Sr6Ca2N4Se (space group R3m) by r²SCAN => formation enthalpy -0.92 eV atom⁻¹